First-principles data

At the r2SCAN+rVV10 level, the antipolar Pbca phase of Hf0.5Zr0.5O2 with Sc substituted on 12.5% of the cation sites and 3.12% of the O sites vacant for charge compensation (epitaxially strained to the (111) plane of the polar phase at 0% biaxial strain, in its own lowest-energy orientation, single Hf14Zr14Sc4O62 SQS) shows an effective coordination number of Sc of 6.4, a mean bond length of Sc of 2.138 Å, an effective coordination number of Hf of 6.7, a mean bond length of Hf of 2.126 Å, an effective coordination number of Zr of 6.6 and a mean bond length of Zr of 2.141 Å.